Computed values

orthorhombic NiGe (Pnma), -1.2% biaxial strain in the (001) plane; DFT (PBEsol); density of states N(E) averaged over approximately E_F ± 0.2 eV 0.322 states/eV per atom; strain-induced change in total energy 2.528 meV/atom; average in-plane stress (tensile positive) -2.598 GPa
ordered Sn₀.₅Ge₀.₅Se, 2D sheet; rev-vdW-DF2; E_vac − E_VBM 4.95 eV
ordered Ge₀.₁Si₀.₉ (I4̄); DFT (PBEsol); bulk modulus 91 GPa
ordered BaZr₀.₅Ti₀.₅O₃ (Pmm2), (001)-plane biaxial strain: -2.25%, cell clamped out of plane; rigid-ion Morse (force field) (remark: doubtful); strain-induced change in total energy 19.76 meV/atom; average in-plane stress (tensile positive) -10.86 GPa